Simulation summary

- gaseous Ru(iPrCp), name: (isopropylcyclopentadienyl)ruthenium: binary-encounter-Bethe (BEB) theory on Hartree-Fock orbitals with an ωB97M-V threshold (remark: not checked against measurements; Hartree-Fock's electronic state may differ from DFT's) Maxwellian electron-impact ionization rate coefficient at Te = 2 eV 2e-15 m³/s, Maxwellian electron-impact ionization rate coefficient at Te = 3 eV 9.8e-15 m³/s, Maxwellian electron-impact ionization rate coefficient at Te = 5 eV 4.6e-14 m³/s, Maxwellian electron-impact ionization rate coefficient at Te = 10 eV 2e-13 m³/s
- gaseous BH2(NHMe), name: (methylamino)borane: binary-encounter-Bethe (BEB) theory on Hartree-Fock orbitals with an ωB97M-V threshold (remark: not checked against measurements) Maxwellian electron-impact ionization rate coefficient at Te = 2 eV 1.3e-16 m³/s, Maxwellian electron-impact ionization rate coefficient at Te = 3 eV 1.2e-15 m³/s, Maxwellian electron-impact ionization rate coefficient at Te = 5 eV 8.5e-15 m³/s, Maxwellian electron-impact ionization rate coefficient at Te = 10 eV 4.8e-14 m³/s
- gaseous SnH2(NHMe2), name: (dimethylamine)dihydridotin: binary-encounter-Bethe (BEB) theory on Hartree-Fock orbitals with an ωB97M-V threshold (remark: not checked against measurements) Maxwellian electron-impact ionization rate coefficient at Te = 2 eV 1.2e-15 m³/s, Maxwellian electron-impact ionization rate coefficient at Te = 3 eV 6.4e-15 m³/s, Maxwellian electron-impact ionization rate coefficient at Te = 5 eV 2.9e-14 m³/s, Maxwellian electron-impact ionization rate coefficient at Te = 10 eV 1.2e-13 m³/s
- gaseous AuF, name: gold monofluoride: binary-encounter-Bethe (BEB) theory on Hartree-Fock orbitals with an ωB97M-V threshold (remark: not checked against measurements; its ionization threshold is unsure; Hartree-Fock's electronic state may differ from DFT's) Maxwellian electron-impact ionization rate coefficient at Te = 2 eV 8.8e-17 m³/s, Maxwellian electron-impact ionization rate coefficient at Te = 3 eV 9.1e-16 m³/s, Maxwellian electron-impact ionization rate coefficient at Te = 5 eV 7e-15 m³/s, Maxwellian electron-impact ionization rate coefficient at Te = 10 eV 4.1e-14 m³/s
- gaseous SiHBr2I, name: dibromoiodosilane: binary-encounter-Bethe (BEB) theory on Hartree-Fock orbitals with an ωB97M-V threshold (remark: not checked against measurements) Maxwellian electron-impact ionization rate coefficient at Te = 2 eV 4.9e-16 m³/s, Maxwellian electron-impact ionization rate coefficient at Te = 3 eV 4.1e-15 m³/s, Maxwellian electron-impact ionization rate coefficient at Te = 5 eV 2.6e-14 m³/s, Maxwellian electron-impact ionization rate coefficient at Te = 10 eV 1.3e-13 m³/s
- gaseous ZrCpMe3, name: (cyclopentadienyl)trimethylzirconium: binary-encounter-Bethe (BEB) theory on Hartree-Fock orbitals with an ωB97M-V threshold (remark: not checked against measurements; Hartree-Fock's electronic state may differ from DFT's) Maxwellian electron-impact ionization rate coefficient at Te = 2 eV 8.3e-16 m³/s, Maxwellian electron-impact ionization rate coefficient at Te = 3 eV 6e-15 m³/s, Maxwellian electron-impact ionization rate coefficient at Te = 5 eV 3.6e-14 m³/s, Maxwellian electron-impact ionization rate coefficient at Te = 10 eV 1.8e-13 m³/s
- gaseous InMe(nBu), name: butyl(methyl)indium: binary-encounter-Bethe (BEB) theory on Hartree-Fock orbitals with an ωB97M-V threshold (remark: not checked against measurements) Maxwellian electron-impact ionization rate coefficient at Te = 2 eV 1.1e-15 m³/s, Maxwellian electron-impact ionization rate coefficient at Te = 3 eV 5.9e-15 m³/s, Maxwellian electron-impact ionization rate coefficient at Te = 5 eV 2.9e-14 m³/s, Maxwellian electron-impact ionization rate coefficient at Te = 10 eV 1.3e-13 m³/s
- gaseous CrOBr2, name: dibromooxochromium: binary-encounter-Bethe (BEB) theory on Hartree-Fock orbitals with an ωB97M-V threshold (remark: not checked against measurements; its ionization threshold is unsure; Hartree-Fock's electronic state may differ from DFT's) Maxwellian electron-impact ionization rate coefficient at Te = 2 eV 2.9e-16 m³/s, Maxwellian electron-impact ionization rate coefficient at Te = 3 eV 2.6e-15 m³/s, Maxwellian electron-impact ionization rate coefficient at Te = 5 eV 1.7e-14 m³/s, Maxwellian electron-impact ionization rate coefficient at Te = 10 eV 8.6e-14 m³/s
- gaseous V(OiPr)3, name: triisopropoxovanadium: binary-encounter-Bethe (BEB) theory on Hartree-Fock orbitals with an ωB97M-V threshold (remark: not checked against measurements; Hartree-Fock's electronic state may differ from DFT's) Maxwellian electron-impact ionization rate coefficient at Te = 2 eV 5.1e-16 m³/s, Maxwellian electron-impact ionization rate coefficient at Te = 3 eV 4.2e-15 m³/s, Maxwellian electron-impact ionization rate coefficient at Te = 5 eV 3.1e-14 m³/s, Maxwellian electron-impact ionization rate coefficient at Te = 10 eV 1.8e-13 m³/s
- gaseous RhCl2Br, name: bromodichlororhodium: binary-encounter-Bethe (BEB) theory on Hartree-Fock orbitals with an ωB97M-V threshold (remark: not checked against measurements; Hartree-Fock's electronic state may differ from DFT's; a ground state's spin is unsure) Maxwellian electron-impact ionization rate coefficient at Te = 2 eV 3.7e-16 m³/s, Maxwellian electron-impact ionization rate coefficient at Te = 3 eV 3.1e-15 m³/s, Maxwellian electron-impact ionization rate coefficient at Te = 5 eV 2e-14 m³/s, Maxwellian electron-impact ionization rate coefficient at Te = 10 eV 1e-13 m³/s
- gaseous Ga(NH2), name: amidogallium: binary-encounter-Bethe (BEB) theory on Hartree-Fock orbitals with an ωB97M-V threshold (remark: not checked against measurements) Maxwellian electron-impact ionization rate coefficient at Te = 2 eV 3.2e-16 m³/s, Maxwellian electron-impact ionization rate coefficient at Te = 3 eV 2.1e-15 m³/s, Maxwellian electron-impact ionization rate coefficient at Te = 5 eV 1.1e-14 m³/s, Maxwellian electron-impact ionization rate coefficient at Te = 10 eV 4.8e-14 m³/s
- gaseous Co(OH)2, name: dihydroxocobalt: binary-encounter-Bethe (BEB) theory on Hartree-Fock orbitals with an ωB97M-V threshold (remark: not checked against measurements; Hartree-Fock's electronic state may differ from DFT's) Maxwellian electron-impact ionization rate coefficient at Te = 2 eV 8.6e-17 m³/s, Maxwellian electron-impact ionization rate coefficient at Te = 3 eV 8.4e-16 m³/s, Maxwellian electron-impact ionization rate coefficient at Te = 5 eV 6.3e-15 m³/s, Maxwellian electron-impact ionization rate coefficient at Te = 10 eV 3.7e-14 m³/s
- gaseous GeCl3(Me-amd), name: trichloro(N,N'-dimethylacetamidinato)germane: binary-encounter-Bethe (BEB) theory on Hartree-Fock orbitals with an ωB97M-V threshold (remark: not checked against measurements) Maxwellian electron-impact ionization rate coefficient at Te = 2 eV 5e-16 m³/s, Maxwellian electron-impact ionization rate coefficient at Te = 3 eV 4.3e-15 m³/s, Maxwellian electron-impact ionization rate coefficient at Te = 5 eV 3e-14 m³/s, Maxwellian electron-impact ionization rate coefficient at Te = 10 eV 1.7e-13 m³/s
- gaseous InCl(OH), name: chloro(hydroxo)indium: binary-encounter-Bethe (BEB) theory on Hartree-Fock orbitals with an ωB97M-V threshold (remark: not checked against measurements) Maxwellian electron-impact ionization rate coefficient at Te = 2 eV 2.3e-16 m³/s, Maxwellian electron-impact ionization rate coefficient at Te = 3 eV 1.8e-15 m³/s, Maxwellian electron-impact ionization rate coefficient at Te = 5 eV 1.2e-14 m³/s, Maxwellian electron-impact ionization rate coefficient at Te = 10 eV 6e-14 m³/s
- gaseous Ir(OH)2, name: dihydroxoiridium: binary-encounter-Bethe (BEB) theory on Hartree-Fock orbitals with an ωB97M-V threshold (remark: not checked against measurements; Hartree-Fock's electronic state may differ from DFT's; a ground state's spin is unsure; spin-contaminated) Maxwellian electron-impact ionization rate coefficient at Te = 2 eV 2.1e-16 m³/s, Maxwellian electron-impact ionization rate coefficient at Te = 3 eV 1.7e-15 m³/s, Maxwellian electron-impact ionization rate coefficient at Te = 5 eV 1.1e-14 m³/s, Maxwellian electron-impact ionization rate coefficient at Te = 10 eV 5.8e-14 m³/s
- gaseous B(OEt)2, name: diethoxoboron: binary-encounter-Bethe (BEB) theory on Hartree-Fock orbitals with an ωB97M-V threshold (remark: not checked against measurements) Maxwellian electron-impact ionization rate coefficient at Te = 2 eV 3.6e-16 m³/s, Maxwellian electron-impact ionization rate coefficient at Te = 3 eV 2.4e-15 m³/s, Maxwellian electron-impact ionization rate coefficient at Te = 5 eV 1.6e-14 m³/s, Maxwellian electron-impact ionization rate coefficient at Te = 10 eV 9e-14 m³/s
- gaseous BCl(NH3), name: amminechloroboron: binary-encounter-Bethe (BEB) theory on Hartree-Fock orbitals with an ωB97M-V threshold (remark: not checked against measurements) Maxwellian electron-impact ionization rate coefficient at Te = 2 eV 9.2e-16 m³/s, Maxwellian electron-impact ionization rate coefficient at Te = 3 eV 4.5e-15 m³/s, Maxwellian electron-impact ionization rate coefficient at Te = 5 eV 2e-14 m³/s, Maxwellian electron-impact ionization rate coefficient at Te = 10 eV 7.7e-14 m³/s
- gaseous MoCp(allyl), name: (allyl)(cyclopentadienyl)molybdenum: binary-encounter-Bethe (BEB) theory on Hartree-Fock orbitals with an ωB97M-V threshold (remark: not checked against measurements; Hartree-Fock's electronic state may differ from DFT's; a ground state's spin is unsure) Maxwellian electron-impact ionization rate coefficient at Te = 2 eV 1.5e-15 m³/s, Maxwellian electron-impact ionization rate coefficient at Te = 3 eV 8.5e-15 m³/s, Maxwellian electron-impact ionization rate coefficient at Te = 5 eV 4.2e-14 m³/s, Maxwellian electron-impact ionization rate coefficient at Te = 10 eV 1.9e-13 m³/s
- gaseous Mo(PhEt)(CO)3, name: tricarbonyl(ethylbenzene)molybdenum: binary-encounter-Bethe (BEB) theory on Hartree-Fock orbitals with an ωB97M-V threshold (remark: not checked against measurements; Hartree-Fock's electronic state may differ from DFT's) Maxwellian electron-impact ionization rate coefficient at Te = 2 eV 1.8e-15 m³/s, Maxwellian electron-impact ionization rate coefficient at Te = 3 eV 9.4e-15 m³/s, Maxwellian electron-impact ionization rate coefficient at Te = 5 eV 4.6e-14 m³/s, Maxwellian electron-impact ionization rate coefficient at Te = 10 eV 2.1e-13 m³/s
- gaseous GaMe2(vinyl), name: dimethyl(vinyl)gallium: binary-encounter-Bethe (BEB) theory on Hartree-Fock orbitals with an ωB97M-V threshold (remark: not checked against measurements) Maxwellian electron-impact ionization rate coefficient at Te = 2 eV 3.7e-16 m³/s, Maxwellian electron-impact ionization rate coefficient at Te = 3 eV 2.9e-15 m³/s, Maxwellian electron-impact ionization rate coefficient at Te = 5 eV 1.9e-14 m³/s, Maxwellian electron-impact ionization rate coefficient at Te = 10 eV 9.7e-14 m³/s
- gaseous SiMe(NH2)3, name: triamino(methyl)silane: binary-encounter-Bethe (BEB) theory on Hartree-Fock orbitals with an ωB97M-V threshold (remark: not checked against measurements) Maxwellian electron-impact ionization rate coefficient at Te = 2 eV 3.2e-16 m³/s, Maxwellian electron-impact ionization rate coefficient at Te = 3 eV 2.6e-15 m³/s, Maxwellian electron-impact ionization rate coefficient at Te = 5 eV 1.7e-14 m³/s, Maxwellian electron-impact ionization rate coefficient at Te = 10 eV 9e-14 m³/s
- gaseous MoCl4, name: molybdenum tetrachloride: binary-encounter-Bethe (BEB) theory on Hartree-Fock orbitals with an ωB97M-V threshold (remark: not checked against measurements; Hartree-Fock's electronic state may differ from DFT's) Maxwellian electron-impact ionization rate coefficient at Te = 2 eV 2.8e-16 m³/s, Maxwellian electron-impact ionization rate coefficient at Te = 3 eV 2.5e-15 m³/s, Maxwellian electron-impact ionization rate coefficient at Te = 5 eV 1.8e-14 m³/s, Maxwellian electron-impact ionization rate coefficient at Te = 10 eV 1e-13 m³/s
- gaseous VOCl3, name: trichlorooxovanadium: binary-encounter-Bethe (BEB) theory on Hartree-Fock orbitals with an ωB97M-V threshold (remark: not checked against measurements; Hartree-Fock's electronic state may differ from DFT's) Maxwellian electron-impact ionization rate coefficient at Te = 2 eV 1.1e-16 m³/s, Maxwellian electron-impact ionization rate coefficient at Te = 3 eV 1.4e-15 m³/s, Maxwellian electron-impact ionization rate coefficient at Te = 5 eV 1.2e-14 m³/s, Maxwellian electron-impact ionization rate coefficient at Te = 10 eV 7.4e-14 m³/s
- gaseous MgCl(NMe2), name: chloro(dimethylamido)magnesium: binary-encounter-Bethe (BEB) theory on Hartree-Fock orbitals with an ωB97M-V threshold (remark: not checked against measurements) Maxwellian electron-impact ionization rate coefficient at Te = 2 eV 5.9e-16 m³/s, Maxwellian electron-impact ionization rate coefficient at Te = 3 eV 3.8e-15 m³/s, Maxwellian electron-impact ionization rate coefficient at Te = 5 eV 2.1e-14 m³/s, Maxwellian electron-impact ionization rate coefficient at Te = 10 eV 1e-13 m³/s
- gaseous InI2, name: indium diiodide: binary-encounter-Bethe (BEB) theory on Hartree-Fock orbitals with an ωB97M-V threshold (remark: not checked against measurements) Maxwellian electron-impact ionization rate coefficient at Te = 2 eV 9e-16 m³/s, Maxwellian electron-impact ionization rate coefficient at Te = 3 eV 6.1e-15 m³/s, Maxwellian electron-impact ionization rate coefficient at Te = 5 eV 3.2e-14 m³/s, Maxwellian electron-impact ionization rate coefficient at Te = 10 eV 1.3e-13 m³/s
- gaseous V(SH), name: (sulfanyl)vanadium: binary-encounter-Bethe (BEB) theory on Hartree-Fock orbitals with an ωB97M-V threshold (remark: not checked against measurements; Hartree-Fock's electronic state may differ from DFT's) Maxwellian electron-impact ionization rate coefficient at Te = 2 eV 1e-15 m³/s, Maxwellian electron-impact ionization rate coefficient at Te = 3 eV 5.1e-15 m³/s, Maxwellian electron-impact ionization rate coefficient at Te = 5 eV 2.2e-14 m³/s, Maxwellian electron-impact ionization rate coefficient at Te = 10 eV 8.3e-14 m³/s
- gaseous SbH, name: antimony monohydride: binary-encounter-Bethe (BEB) theory on Hartree-Fock orbitals with an ωB97M-V threshold (remark: not checked against measurements) Maxwellian electron-impact ionization rate coefficient at Te = 2 eV 6.1e-16 m³/s, Maxwellian electron-impact ionization rate coefficient at Te = 3 eV 3.5e-15 m³/s, Maxwellian electron-impact ionization rate coefficient at Te = 5 eV 1.6e-14 m³/s, Maxwellian electron-impact ionization rate coefficient at Te = 10 eV 6.1e-14 m³/s
- gaseous SeMe2, name: dimethylselenium: binary-encounter-Bethe (BEB) theory on Hartree-Fock orbitals with an ωB97M-V threshold (remark: not checked against measurements) Maxwellian electron-impact ionization rate coefficient at Te = 2 eV 6e-16 m³/s, Maxwellian electron-impact ionization rate coefficient at Te = 3 eV 3.6e-15 m³/s, Maxwellian electron-impact ionization rate coefficient at Te = 5 eV 1.9e-14 m³/s, Maxwellian electron-impact ionization rate coefficient at Te = 10 eV 8.3e-14 m³/s
- gaseous Pd(O2CH)2, name: bis(formato)palladium: binary-encounter-Bethe (BEB) theory on Hartree-Fock orbitals with an ωB97M-V threshold (remark: not checked against measurements; Hartree-Fock's electronic state may differ from DFT's) Maxwellian electron-impact ionization rate coefficient at Te = 2 eV 1.6e-16 m³/s, Maxwellian electron-impact ionization rate coefficient at Te = 3 eV 1.5e-15 m³/s, Maxwellian electron-impact ionization rate coefficient at Te = 5 eV 1.1e-14 m³/s, Maxwellian electron-impact ionization rate coefficient at Te = 10 eV 7e-14 m³/s
- gaseous SiMe4, name: tetramethylsilane: binary-encounter-Bethe (BEB) theory on Hartree-Fock orbitals with an ωB97M-V threshold (remark: not checked against measurements) Maxwellian electron-impact ionization rate coefficient at Te = 2 eV 3.3e-16 m³/s, Maxwellian electron-impact ionization rate coefficient at Te = 3 eV 2.9e-15 m³/s, Maxwellian electron-impact ionization rate coefficient at Te = 5 eV 2e-14 m³/s, Maxwellian electron-impact ionization rate coefficient at Te = 10 eV 1.1e-13 m³/s
- gaseous PbMe, name: methyllead: binary-encounter-Bethe (BEB) theory on Hartree-Fock orbitals with an ωB97M-V threshold (remark: not checked against measurements; too low, as an outer core shell is left out) Maxwellian electron-impact ionization rate coefficient at Te = 2 eV 1.4e-15 m³/s, Maxwellian electron-impact ionization rate coefficient at Te = 3 eV 6.3e-15 m³/s, Maxwellian electron-impact ionization rate coefficient at Te = 5 eV 2.5e-14 m³/s, Maxwellian electron-impact ionization rate coefficient at Te = 10 eV 8.6e-14 m³/s
- gaseous MgH2, name: magnesium dihydride: binary-encounter-Bethe (BEB) theory on Hartree-Fock orbitals with an ωB97M-V threshold (remark: not checked against measurements) Maxwellian electron-impact ionization rate coefficient at Te = 2 eV 2.8e-16 m³/s, Maxwellian electron-impact ionization rate coefficient at Te = 3 eV 2e-15 m³/s, Maxwellian electron-impact ionization rate coefficient at Te = 5 eV 1.1e-14 m³/s, Maxwellian electron-impact ionization rate coefficient at Te = 10 eV 4.4e-14 m³/s